DFT results

With MEAM (force field), we obtain for MnFe₃ (Pm-3n) a mean atomic volume of 12.1 Å3/atom.